We ran HSE06 hybrid DFT on MnO4Sn (space group Cmmm, #65) and found that its ε_∞ is 5.83, its index of refraction is 2.42, its birefringence Δn is 0.457, its sub-gap reflectivity R is 0.172 and its electronic contribution to the polarizability is 9.45 Å³ per formula unit.
We ran r2SCAN meta-GGA on CdS2Zn (space group P-4m2, #115) and found that its ε_∞ is 5.50, its ionic dielectric constant ε_ion is 3.48, its index of refraction is 2.34, its birefringence Δn is 0.017, its sub-gap reflectivity R is 0.162 and its electronic contribution to the polarizability is 12.8 Å³ per formula unit.
We ran r²SCAN and HSE06 on CuLa2O6Ti (space group P2_1/c, #14) and found that its ε_∞ is 4.94, its ionic dielectric constant ε_ion is 30.5, its index of refraction is 2.22, its birefringence Δn is 0.044, its sub-gap reflectivity R is 0.144 and its electronic contribution to the polarizability is 16.7 Å³ per formula unit.
When Sr4Ti3IrO12 (space group P4/m) is calculated with HSE06 hybrid DFT, the ε_∞ is 5.82, the index of refraction is 2.41, the birefringence Δn is 0.123, the sub-gap reflectivity R is 0.171 and the electronic contribution to the polarizability is 35.3 Å³ per formula unit.
We ran HSE06 hybrid DFT on GePtS (space group Pca2_1, #29) and found that its ε_∞ is 14.7, its index of refraction is 3.84, its birefringence Δn is 0.094, its sub-gap reflectivity R is 0.344 and its electronic contribution to the polarizability is 10.1 Å³ per formula unit.
When MgO6SnY2 (space group R3, #146) is calculated with HSE06 hybrid DFT, the ε_∞ is 3.64, the index of refraction is 1.91, the birefringence Δn is 0.046, the sub-gap reflectivity R is 0.097 and the electronic contribution to the polarizability is 14.0 Å³ per formula unit.
We ran r²SCAN and r²SCAN+rVV10 on CuLaSeTe (space group P2_1/c, #14) and found that its ε_∞ is 11.2, its ionic dielectric constant ε_ion is 9.86, its index of refraction is 3.34, its birefringence Δn is 0.227, its sub-gap reflectivity R is 0.291 and its electronic contribution to the polarizability is 18.2 Å³ per formula unit.
When H8O8PtSr2 (space group P2_1/c, #14) is calculated with HSE06 hybrid DFT, the ε_∞ is 3.01, the index of refraction is 1.73, the birefringence Δn is 0.028, the sub-gap reflectivity R is 0.072 and the electronic contribution to the polarizability is 17.3 Å³ per formula unit.
We ran r²SCAN and r²SCAN+rVV10 on Ba3Sn2O7 (space group Cmmm) and found that its ε_∞ is 4.14, its ionic dielectric constant ε_ion is 16.3, its index of refraction is 2.03, its birefringence Δn is 0.050, its sub-gap reflectivity R is 0.116 and its electronic contribution to the polarizability is 22.5 Å³ per formula unit.
We ran HSE06 hybrid DFT on Al3NO3 (space group R-3m, #166) and found that its ε_∞ is 3.35, its index of refraction is 1.83, its birefringence Δn is 0.014, its sub-gap reflectivity R is 0.086 and its electronic contribution to the polarizability is 6.67 Å³ per formula unit.
When Cs2CaF4 (space group I4/mmm) is calculated with HSE06 hybrid DFT, the ε_∞ is 2.18, the index of refraction is 1.48, the birefringence Δn is 0.005, the sub-gap reflectivity R is 0.037 and the electronic contribution to the polarizability is 10.1 Å³ per formula unit.
We ran HSE06 hybrid DFT on barium hexahydroxostannate (space group P2_1/c, #14) and found that its ε_∞ is 2.71, its index of refraction is 1.65, its birefringence Δn is 0.016, its sub-gap reflectivity R is 0.060 and its electronic contribution to the polarizability is 12.6 Å³ per formula unit.
We ran r²SCAN and HSE06 on Ba2F8Zn (space group C2/m, #12) (remark: has imaginary modes) and found that its ε_∞ is 3.26, its index of refraction is 1.80, its birefringence Δn is 0.464, its sub-gap reflectivity R is 0.082, its electronic contribution to the polarizability is 16.6 Å³ per formula unit and its largest ω_LO among the polar modes is 562 1/cm.
When O9Ti3Y2 (space group Pnma, #62) is calculated with r2SCAN meta-GGA (remark: has imaginary modes), the ε_∞ is 5.69, the index of refraction is 2.39, the birefringence Δn is 0.031, the sub-gap reflectivity R is 0.167, the electronic contribution to the polarizability is 23.9 Å³ per formula unit and the largest ω_LO among the polar modes is 862 1/cm.
When nickel orthotellurate (space group R3, #146) is calculated with r²SCAN+U and HSE06, the ε_∞ is 4.34, the ionic dielectric constant ε_ion is 5.11, the index of refraction is 2.08, the birefringence Δn is 0.001, the sub-gap reflectivity R is 0.124 and the electronic contribution to the polarizability is 13.1 Å³ per formula unit.
When CF2La2 (space group P-3m1, #164) is calculated with HSE06 hybrid DFT, the ε_∞ is 6.10, the index of refraction is 2.47, the birefringence Δn is 0.585, the sub-gap reflectivity R is 0.179 and the electronic contribution to the polarizability is 13.7 Å³ per formula unit.